First-principles data

Calculations on Ir3ScB (Pm-3m) with revTPSS yield an E_form of -0.61 eV atom⁻¹.

With r²SCAN, we obtain for MgBeSiO4 (R3) an atomic volume of 10.4 Å^3/atom.

Calculations on delafossite CuScO2 (R-3m) (temperature: 300) with Boltzmann equation in r2SCAN yield a BTE-calculated mean phonon thermal conductivity κph at 300 K using the r²SCAN functional of 22.29 W m⁻¹ K⁻¹, a κ_lat along the lowest-conductivity axis (T = 300 K, r²SCAN) of 18.9 W m⁻¹ K⁻¹, a max-to-min anisotropy ratio of the phonon thermal conductivity at 300 K from r²SCAN BTE calculations of 1.54, a r2SCAN Boltzmann-equation mean phonon linewidth relative to frequency at 300 K of 1.62 % and a coherence fraction κC/(κP + κC) at 300 K from r2SCAN BTE calculations of 0.68 %.

Calculations on PtSi2P2 (C2/c) with r²SCAN yield a calculated density of 6.08 g/cm³, an E_compound − E_competing phases of 155 meV/atom, an E_coh of 4.73 eV atom⁻¹ and a density of states at the Fermi level of 0.02 per eV per atom.